Simulation summary

1. gaseous GaMe2(NMe3), name: dimethyl(trimethylamine)gallium: binary-encounter-Bethe (BEB) theory on G0W0 levels//ωB97X-D3(BJ) (remark: not checked against measurements) electron-impact ionisation rate coefficient for Maxwellian electrons at kT = 2 eV 1.6e-15 m³/s, electron-impact ionisation rate coefficient for Maxwellian electrons at kT = 3 eV 7.8e-15 m³/s, electron-impact ionisation rate coefficient for Maxwellian electrons at kT = 5 eV 3.7e-14 m³/s, electron-impact ionisation rate coefficient for Maxwellian electrons at kT = 10 eV 1.7e-13 m³/s
2. gaseous NiF2, name: nickel difluoride: binary-encounter-Bethe (BEB) theory on Hartree-Fock orbitals with an ωB97M-V threshold (remark: not checked against measurements) electron-impact ionisation rate coefficient for Maxwellian electrons at kT = 3 eV 1.8e-16 m³/s
3. gaseous ClO2, name: chlorine dioxide: binary-encounter-Bethe (BEB) theory on G0W0 levels//ωB97X-D3(BJ) (remark: not checked against measurements) electron-impact ionisation rate coefficient for Maxwellian electrons at kT = 2 eV 5.7e-17 m³/s, electron-impact ionisation rate coefficient for Maxwellian electrons at kT = 3 eV 6e-16 m³/s, electron-impact ionisation rate coefficient for Maxwellian electrons at kT = 5 eV 4.9e-15 m³/s, electron-impact ionisation rate coefficient for Maxwellian electrons at kT = 10 eV 3.1e-14 m³/s
4. gaseous W(CO)2(NO), name: dicarbonyl(nitrosyl)tungsten: binary-encounter-Bethe (BEB) theory on G0W0 levels//ωB97X-D3(BJ) (remark: not checked against measurements) electron-impact ionisation rate coefficient for Maxwellian electrons at kT = 2 eV 1.1e-15 m³/s, electron-impact ionisation rate coefficient for Maxwellian electrons at kT = 3 eV 5.9e-15 m³/s, electron-impact ionisation rate coefficient for Maxwellian electrons at kT = 5 eV 2.8e-14 m³/s, electron-impact ionisation rate coefficient for Maxwellian electrons at kT = 10 eV 1.2e-13 m³/s